First-principles data

crystal & symmetry & method & remark & energy of mixing ΔE$_{mix}$ (reference states: VPd$_3$ and VAu$_3$, both in space group Pm$\bar{3}$m) [meV per atom] \\
\hline
V2PdAu5 & I4/mmm & HSEsol & doubtful: it includes the strain energy of another functional's geometry & -11.10 \\
Au$_3$Pd$_3$V$_2$ & No. 69 & HSE & doubtful: it includes the strain energy of another functional's geometry & -90.78 \\